DD-r²SCAN predicts that C on Si's site next to interstitial H in β-Si3N4 in P63/m (net spin 0 μB at charge -1 and 1 μB at charge -2) (remark: it has rearranged away from the named sites; one charge is never the lowest (negative U); one vibration describes it poorly; from an extrapolated curve; such values missed their lab check) has a Huang Rhys factor (charge -2, from the geometry of charge -1) of 52. HISS gives substitutional germanium on the silicon site in low quartz (silica) (total magnetic moment 0 μB for q = 0 and 1 μB for q = -1) (remark: the same atoms are lower as another defect; one vibration describes it poorly; such values missed their lab check) a Huang Rhys factor (charge 0, from the geometry of charge -1) of 98, an effective phonon energy (charge 0, along the 0/-1 configuration coordinate) of 28 meV, an effective phonon energy (charge -1, along the 0/-1 configuration coordinate) of 33 meV and an emission width at 0 K (hole capture at charge -1) of 0.75 eV. DD-r²SCAN predicts that P on O's site in monoclinic HfO2 in P21/c (on the O site with 3 Hf neighbours at a mean 2.08 Å, net spin 0 μB at charge +3 and 1 μB at charge +2, in a metastable form at charge +3) (remark: it has rearranged away from the named sites; one charge is never the lowest (negative U); one vibration describes it poorly; such values missed their lab check) has a Huang Rhys factor (charge +3, from the geometry of charge +2) of 37, an effective phonon energy (charge +3, along the +3/+2 configuration coordinate) of 58 meV, a Huang Rhys factor (charge +2, from the geometry of charge +3) of 51, an effective phonon energy (charge +2, along the +3/+2 configuration coordinate) of 27 meV and an emission width at 0 K (electron capture at charge +3) of 0.41 eV.